Calculated properties

compound; symmetry; system; theory; result
Ge3MoSiTi; C2; -0.75% (010) biaxial strain; BEEF-vdW; "average DOS within approximately ±0.2 eV of the Fermi level 0.474 states/eV per atom; strain energy 1.827 meV atom⁻¹; average in-plane stress (tensile positive) -2.504 GPa"
La2YO3; P-3m1; +2.4% biaxial strain in the (0001) plane; r2SCAN; "average DOS within approximately ±0.2 eV of the Fermi level 0.418 states/eV per atom; strain energy 9.545 meV atom⁻¹; average in-plane stress (tensile positive) 4.208 GPa"
vanadium boride (V3B4); Immm; -; LDA; average DOS within approximately ±0.2 eV of the Fermi level 0.395 states/eV per atom
potassium metal (K); Im-3m; +2% biaxial strain in (001), no Poisson relaxation; HSE06; "average DOS within approximately ±0.2 eV of the Fermi level 0.668 states/eV per atom; average Fermi velocity 9.573 10⁵ m/s"
BaAg2Al3; P6/mmm; -; PBEsol; "average DOS within approximately ±0.2 eV of the Fermi level 0.364 states/eV per atom; GH 39.79 GPa; Hill-averaged Young's modulus 100.6 GPa; second-order elastic constant C11 110.5 GPa; second-order elastic constant C12 45.78 GPa; second-order elastic constant C13 47.55 GPa"
tantalum telluride (Ta3Te); Pm-3n; -; PBEsol; "average DOS within approximately ±0.2 eV of the Fermi level 0.532 states/eV per atom; GH 91.64 GPa; Hill-averaged Young's modulus 237.8 GPa; second-order elastic constant C11 344.1 GPa; second-order elastic constant C12 121.3 GPa; second-order elastic constant C44 80.40 GPa"
NiAs-type CuSn; P6_3/mmc; +2% biaxial strain in (0001), no Poisson relaxation; r2SCAN; "average DOS within approximately ±0.2 eV of the Fermi level 0.326 states/eV per atom; average Fermi velocity 11.92 10⁵ m/s; strain energy 9.459 meV atom⁻¹; average in-plane stress (tensile positive) 3.819 GPa"
intermetallic WMoIrAl; Pmmm; -; HISS; average DOS within approximately ±0.2 eV of the Fermi level 0.247 states/eV per atom
intermetallic Pd2Cu; P6_3/mmc; -; AM05; average DOS within approximately ±0.2 eV of the Fermi level 1.060 states/eV per atom
MgScIrNi; F-43m; -; revTPSS; "average DOS within approximately ±0.2 eV of the Fermi level 0.384 states/eV per atom; average Fermi velocity 4.167 10⁵ m/s"
intermetallic Sr2Cu2Al; Immm; fixed Sr2Zn2Al cell; r2SCAN; "average DOS within approximately ±0.2 eV of the Fermi level 0.593 states/eV per atom; directionally averaged bare plasma frequency 3.824 eV; ⟨ρλ⟩ (orientational average) 19.10 10⁻¹⁶ Ω m²"
AsGa2N; P3m1; +0.5% (0001) biaxial strain; rMS-RPBEl; "average DOS within approximately ±0.2 eV of the Fermi level 0.139 states/eV per atom; strain energy 0.436 meV atom⁻¹; average in-plane stress (tensile positive) 0.680 GPa"